DFT results

compound, space group, functional, G [GPa], tensile modulus [GPa]
Bi7CoO6(BO3)4, P1, r2SCAN+rVV10, 16, 43
Tm₃ScV₄Ge₄, P4mm, DFT-r2SCAN, 64, 156
delafossite CuScO₂, R-3m, r2SCAN+U+rVV10, 46.4, 126
BaRu₂O₅, Cmmm, DFT-r2SCAN, 96, 244
Si₂O₃F₂, P321, DFT-r2SCAN, 19, 41
Re₄Ir₅B, P-6m2, DFT-r2SCAN, 196, 504
Fe₄Rh₃Pd, Im-3m, DFT-r2SCAN, 52, 144
delafossite LaCuO₂, -, r2SCAN+U+rVV10, 26.2, 72.9